Calculated properties

We ran GGA-PBEsol on Pt₅Rh₃ (space group I4/mmm) and found that its density of states within about 0.4 eV of the Fermi level is 1.569 states/eV per atom. We ran HSE06 hybrid DFT on a Zn atom occupying an In lattice site (Zn(In)) in silver indium selenide (space group R-3m) (1 in 7) (remark: doubtful: it includes the strain energy of another functional's geometry) and found that its substitution energy is 0.94 eV. We ran r2SCAN meta-GGA on the neutral Al vacancy (V(Al)) (site 1 of 6) in Al₆NiIrRu₄ (space group P4mm) (48-atom cell) and found that its mean outward shift of the defect site's first shell of neighbours is -0.055 Å and its largest shift of a host atom is 0.111 Å. When Fe₇Ta₆ mu phase is calculated with PET-OMat-S (machine-learned potential), the energy of formation is -0.19 eV per atom. We ran r2SCAN+rVV10 on a Zn atom occupying a Cu lattice site (Zn(Cu)) in GaCuHf₄C₂ (space group P-6m2) (1 in 4) and found that its density of states within about 0.4 eV of the Fermi level is 0.450 states/eV per atom. When the (1 0 0) face of ordered Cd₀.₂Zn₀.₈O (space group I-4) (14.7 Å film) is calculated with optPBE-vdW, the ionization potential is 6.08 eV. When RuO2 (P42/mnm) is measured, the band gap is 0 eV (rutile, metallic, no gap). We ran DFT-LDA on rutile-type ruthenium dioxide and found that its theoretical band gap is 0.00 eV. We ran GGA-PBEsol on the (0 1 0) face of Al₂TaTiC₄ (space group C2/m) (6.2 Å film) and found that its surface energy is 2.82 J/m². When the (1 1 0) face of GaCuGe (space group F-43m) (4.1 Å film) is calculated with DFT-LDA, the work function is 4.64 eV. We ran DFT-LDA on Hf6Ta4Ga5Ge (space group Amm2) (far pair) and found that its density of states within about 0.4 eV of the Fermi level is 0.467 states/eV per atom. When CdK₂Cs₂P₂ (space group R-3m) is calculated with SevenNet-l3i5 (machine-learned potential), the energy of formation is -0.36 eV per atom. When In₂Au₄Sb (space group P2₁/m) is calculated with mBEEF, the density of states within about 0.4 eV of the Fermi level is 0.391 states/eV per atom. When an In atom occupying a Sr lattice site (In(Sr)) in tetragonal strontium hafnate (1 in 8) is calculated with r2SCAN meta-GGA, the net spin moment of the cell is 1 μB and the largest spin moment on one atom is 0.316 μB. We ran optB88-vdW on Bi substituting for Nb (site 2 of 2) in NbPt3 (space group P21/m) (1 in 8) (remark: doubtful: it includes the strain energy of another functional's geometry) and found that its substitution energy is 2.82 eV. We ran GGA-PBEsol on GaRh₃Y₂Ge₄ (space group P-4m2) and found that its density of states within about 0.4 eV of the Fermi level is 0.484 states/eV per atom. We ran GGA-PBEsol on the neutral Ge vacancy (V(Ge)) in Ga₃Ni₄Ge (space group R3) (32-atom cell) and found that its density of states within about 0.4 eV of the Fermi level is 0.413 states/eV per atom.